Calculated properties

ordered HfSi1.5Ge2.5 in R3m by PBEsol → formation energy 0.28 eV per atom
Ti-Ru-Rh-Al compound TiRuRhAl in P4mm by LDA → formation energy -0.92 eV per atom
Sr2Al2Si2PN5 in P1 by PBEsol → formation energy -1.14 eV per atom
Ca-Ni compound CaNi in P63/mmc by revTPSS (remark: doubtful: it includes the strain energy of another functional's geometry) → formation energy 0.09 eV per atom
ordered MoS1.5Te0.5 in Pm by optB88-vdW (remark: doubtful: it includes the strain energy of another functional's geometry) → formation energy -0.83 eV per atom
ordered Mg0.5Cd0.5SnAs2 in I-4 by LDA → formation energy -0.19 eV per atom
Ba-Co-Ir-Cu compound Ba2Co3IrCu2 in Pm by r²SCAN → formation energy 0.06 eV per atom
Sr-Pd-Pt-Bi compound Sr2PdPtBi2 in Pc by SOGGA → formation energy -0.67 eV per atom
HfSnO4 (hafnium tin oxide) in C2/m by SevenNet-l3i5 (machine-learned potential) (remark: doubtful: it includes the strain energy of another functional's geometry) → formation energy -2.33 eV per atom
Ag-Sn compound AgSn2 in R-3m by PBEsol → formation energy 0.00 eV per atom
Cd3Sn3Se2Te4 in C2/m by r²SCAN → formation energy -0.38 eV per atom
Ba-Ag-Sn compound BaAg2Sn in R-3m by r²SCAN → formation energy -0.36 eV per atom
BeCu2GeSe3S in Cm by SOGGA → formation energy -0.36 eV per atom
CSbO3 in R-3m by LDA → formation energy -1.43 eV per atom
Ta2WVC4 in Cmmm by OFR2 (remark: doubtful: it includes the strain energy of another functional's geometry) → formation energy -0.44 eV per atom
ordered AgSe0.25S0.75 in Pm by PET-OMat-S (machine-learned potential) → formation energy 0.01 eV per atom
BiInSe3 (bismuth indium selenide) in P21/m by r²SCAN+D3(BJ)-ATM → formation energy -0.55 eV per atom
In3PAs2 in P3m1 by rMS-RPBEl → formation energy -0.22 eV per atom
W-V-Ru compound W4VRu in P4/mmm by SevenNet-0 (machine-learned potential) → formation energy -0.13 eV per atom
Y-Ga compound Y2Ga in I4/mcm by r²SCAN+rVV10+SOC → formation energy -0.48 eV per atom
BiSbSe3 in P21/m by r²SCAN+D3(BJ)-ATM → formation energy -0.31 eV per atom
CuGaTeS in Cc by AM05 → formation energy -0.37 eV per atom
Sr2MnZnO2S2 in Cm by PBEsol → formation energy -1.84 eV per atom
Y3LuO6 (yttrium lutetium oxide) in P3m1 by MACE-MPA-0 (machine-learned potential) → formation energy -3.67 eV per atom
RbKO (rubidium potassium oxide) in P42/mmc by PBEsol → formation energy -1.03 eV per atom
Ti2Rh4Ni2B (titanium rhodium nickel boride) in I4/mmm by r²SCAN+rVV10 → formation energy -0.66 eV per atom
CsCa4As3 (cesium calcium arsenide) in P4/mmm by r²SCAN → formation energy -1.13 eV per atom
TiRuCN in Pmm2 by r²SCAN → formation energy -0.26 eV per atom
ordered In0.25Ga0.75P0.5Sb0.5 in P-4m2 by LDA → formation energy -0.18 eV per atom
Ti6Ru2ZnCd3 in I4mm by r²SCAN → formation energy -0.26 eV per atom
Zr-Ta-Ga compound ZrTaGa in P4/nmm by r²SCAN → formation energy -0.46 eV per atom
In3B3As2Sb4 in P3m1 by PBEsol → formation energy 0.28 eV per atom